DFT results

CoTi2Ge2 (P4/mbm) by PBEsol => elastic stiffness constant C33 250.1 GPa, elastic stiffness constant C44 115.0 GPa, νH 0.245, speed of sound (longitudinal, polycrystalline) 6.554 km/s, transverse elastic wave velocity in the polycrystal 3.809 km/s, Debye temperature (elastic) 517.8 K
Ba3Au (Cmcm), (110) surface, 12.6 Å film by TM (remark: doubtful: it includes the strain energy of another functional's geometry) => surface energy σ 0.53 J/m²
tetragonal Pt3Al (P4/mbm), platinum-site tantalum (site 3 of 3), 1 out of 24 by r2SCAN-L => DOS near EF (about ±0.4 eV) 0.425 states/eV per atom
TiSn3S5Se3 (P1), neutral selenium vacancy (site 1 of 3), supercell size: 24 atoms, reference: pure elements by HSE06+D3(BJ) (remark: doubtful: it includes the strain energy of another functional's geometry) => ΔEf 1.66 eV
alpha-SrSiO3 (C2/c), strontium-site lutetium (site 2 of 2), 1 out of 6 by r2SCAN => length of lattice vector a 12.29 Å, b-axis lattice constant 7.025 Å, length of lattice vector c 10.83 Å, average distance from the dopant site to its 8 nearest neighbors 2.446 Å, relative change in mean atomic volume -2.792 %
CaPd7 (Fm-3m) by HSE06 => DOS near EF (about ±0.4 eV) 0.831 states/eV per atom
Ni2CuIn(100) surface (I4/mmm), t_film = 5.8 Å by PBEsol => work function Φ 4.54 eV
Ta2NbVO10 (P-4m2) by TM => V/N 13.7 Å³/atom
Cu3NbS2Te2 (Cmm2), tellurium-site chlorine, 1 out of 8 by DD-RSH-CAM (remark: doubtful) => computed largest spacing between adjacent energy levels near the Fermi level 1.236 eV
Cd5ZnS4Se2 (Cm), neutral cadmium vacancy (site 2 of 5), supercell size: 24 atoms, reference: pure elements by PBEsol (remark: doubtful) => ΔEf 3.52 eV
YCo4Sn6(001) surface (I-42m), t_film = 13.9 Å by PBEsol => work function Φ 4.68 eV
Sc6PtSe5(010) surface (C2/m), t_film = 5.7 Å by PBEsol (remark: doubtful: the gap is so narrow that the bands may be crossed or inverted) => computed Eg (direct) 0.158 eV